Simulation summary

Compound	System	Method	Remark	Result
CH₃CHCH₂ adsorbate on the Hf/N-terminated HfN(100) facet	-	RPBE//rev-vdW-DF2	the same calculation in rev-vdW-DF2 missed its lab check; the program warned about an electronic state	adsorption energy (negative if bound) -0.23 eV; formation energy (against CH4(g) and H2(g)) 2.80 eV
Al₂SiO₅ (amorphous)	reaction Al-O + H2O → Al-OH + H-O of one molecule with one Al-O bond, one typical site with d(Al–O) = 1.87 Å, CN(attacked Al) = 5 O, CN(leaving O) = 4 Al, ∠Al–O–Al = 84°, 123° and 138° to this bond	PBE0-D3(BJ) on r²SCAN+rVV10 geometries	a learned potential made the glass	calculated gap of the cell at Γ (before the molecule comes) 6.47 eV; calculated gap of the cell at Γ (with the molecule beside it, before it reacts) 6.42 eV; calculated gap of the cell at Γ (in the product) 6.46 eV
InGaZnO₄ in a low-density amorphous state at 5.53 g/cm³	O atom (bonded to 1 In and 2 Ga; 2.62 Å from the defect) at an O vacancy (charge 0; the missing O was bonded to 1 In, 2 Ga and 1 Zn; nearest metals Zn at 1.5 Å, Ga at 1.7 Å, Ga at 2.3 Å, In at 2.4 Å and Ga at 3.7 Å)	HSE06 on r²SCAN geometries	such values missed their lab check; a learned potential made the glass	quadrupole coupling C_Q of ¹⁷O 6.32 MHz
tetragonal P42/nmc Hf₀.₅Zr₀.₅O₂ with Mg substituting 3.12% of the cation sites and charge-compensating vacancies on 1.56% of the O sites	lattice-matched to the polar phase's (001) plane under -1% biaxial strain, own minimum-energy orientation, cation disorder from a single Zr₁₆Hf₁₅MgO₆₃ SQS	DFT (LDA)	not checked against measurements	shortest edge of the pseudocubic cell 4.946 Å; middle edge of the pseudocubic cell 5.030 Å; longest edge of the pseudocubic cell 5.136 Å